DFT results

At the r²SCAN level, Ge3Pb6C in R3m shows a lowest optical phonon frequency at Γ (imaginary shown as negative) of 14.44 cm-1.
According to HSE12, HgIn2Te3Se in Cm has a longitudinal sound speed in the polycrystalline material of 2.863 km/s, an isotropic aggregate VS of 1.602 km/s and a Debye temperature ΘD from the average sound velocity of 163.3 K.
At the GW (G0W0 from r2SCAN) level, ZrAuIn in F-43m shows a calculated Eg of 0.67 eV.
At the SCAN+rVV10 level, HfZrAg10 in No. 139 shows an enthalpy of formation of 0.00 eV per atom.
At the HSEsol level, SiRu2O6 in P-31m shows a mean atomic volume of 8.8 A^3/atom.
At the PET-OMAD-S+D3(BJ) (machine-learned potential) level, Mg2SeI2 in P-3m1 shows a lowest optical phonon frequency at Γ (imaginary shown as negative) of 53.81 cm-1, a mean phonon thermal conductivity κph at a temperature of 300 K of 2.823 W m⁻¹ K⁻¹, a κph(300 K) perpendicular to the c axis of 3.730 W m⁻¹ K⁻¹, a κL,c(300 K) of 1.010 W m⁻¹ K⁻¹ and a lattice thermal conductivity (κxx + κyy + κzz)/3 at 300 K with one isotope per element of 2.837 W m⁻¹ K⁻¹.
According to PBEsol, AgCuHgSnTe4 in No. 82 has an enthalpy of formation of -0.11 eV per atom.
According to PET-OMat-S (machine-learned potential), InGa3Al2Sb6 in No. 156 has a lowest optical phonon frequency at Γ (imaginary shown as negative) of 25.94 cm-1, a mean phonon thermal conductivity κph at a temperature of 300 K of 9.605 W m⁻¹ K⁻¹, a κph(300 K) perpendicular to the c axis of 10.58 W m⁻¹ K⁻¹, a κL,c(300 K) of 7.654 W m⁻¹ K⁻¹ and a lattice thermal conductivity (κxx + κyy + κzz)/3 at 300 K with one isotope per element of 9.708 W m⁻¹ K⁻¹.
At the PBEsol level, Rh4Zn3Al in No. 139 shows a bulk modulus K of 205 GPa.
According to r²SCAN, Lu6N3S2O in No. 12 has a lowest optical phonon frequency at Γ (imaginary shown as negative) of 86.45 cm-1.
At the r²SCAN level, Li2MgHgF6 in No. 146 (+3% uniaxial deformation along [0001], cell otherwise fixed) shows an ε(0) of 9.3.
At the WC level, Hf2Pb in No. 140 shows a calculated Eg of 0.00 eV.
At the HSE06 level, CdZn2SeTe2 in No. 3 (+2.4% uniaxial deformation along [010], cell otherwise fixed) shows a lowest optical phonon frequency at Γ (imaginary shown as negative) of 32.15 cm-1.
According to PBEsol, LuAg2GaS4 in No. 82 has a mean atomic volume of 22.8 A^3/atom.
According to r²SCAN, Mg3HgSe4 in No. 215 has a calculated Eg (direct) of 1.824 eV.
At the LDA level, CoGaGe in No. 129 shows a magnetic moment per atom of 0.06 μB/atom.
At the PBEsol level, Cd2Zn3O5 in R3m shows a mean atomic volume of 13.3 A^3/atom.
According to r2SCAN+SOC, Zr3HfZn4 in No. 123 has a mean atomic volume of 18.2 A^3/atom.
According to r²SCAN, Al4P2AsSb in No. 156 has a mean atomic volume of 23.2 A^3/atom.
At the PET-OMAD-S (machine-learned potential) level, ZrHf2B6 in No. 191 shows an elastic tensor component C44 of 224.0 GPa, a VRH Poisson's ratio of 0.151, a longitudinal sound speed in the polycrystalline material of 7.256 km/s, an isotropic aggregate VS of 4.651 km/s and a Debye temperature ΘD from the average sound velocity of 709.2 K.
According to r2SCAN+D3(BJ), HfMoS3Te in No. 156 (at a pressure of 2 GPa) has a volume strain εV of -4.323 %.
According to r²SCAN, Fe2NiSi in Imm2 has a lattice parameter a of 3.977 angstrom, a lattice constant b of 3.977 angstrom, a lattice parameter c of 5.622 angstrom, a density of 7.412 g/cc, an average nearest-neighbour interatomic distance of 2.435 angstrom and an average distance between Si and its 8 nearest neighbours of 2.435 angstrom.
According to MACE-MPA-0 (machine-learned potential), K2AuCuTe2 in No. 187 has an enthalpy of formation of -0.64 eV per atom.
At the r²SCAN level, CdY2Ag in No. 123 shows an enthalpy of formation of -0.37 eV per atom.
According to LDA, Cd2Pb2ZnSe5 in No. 160 has an enthalpy of formation of -0.40 eV per atom.
According to PBEsol on HSE06 bands + spin-orbit coupling, CdZnSe2 in No. 115 (remark: doubtful) has a μh (⊥ c, 300 K) of 70.49 cm²/(V s), a c-axis hole mobility at 300 K of 49.22 cm²/(V s), a 300 K average hole mobility in the plane of the applied strain of 70.49 cm²/(V s) and a hole drift mobility perpendicular to the plane of strain (T = 300 K) of 49.22 cm²/(V s).
According to PET-MAD-S 1.6 (machine-learned potential), MgZn2O3 in No. 164 has a mean atomic volume of 9.6 A^3/atom.
According to HSE06, SrCaAgBi in No. 216 (remark: doubtful) has a calculated Eg (direct) of 0.392 eV.
According to PBEsol, InGa4P2As3 in No. 160 has an enthalpy of formation of -0.30 eV per atom.
According to LDA, AgCuVSO3 in No. 1 has a density of states N(E) averaged over approximately EF ± 0.2 eV of 0.428 states/eV per atom.
At the r²SCAN level, SrGeO2 in No. 59 shows a mean atomic volume of 19.5 A^3/atom.
According to HSE06, Y2PtAg in Fm-3m has a calculated Eg of 0.00 eV.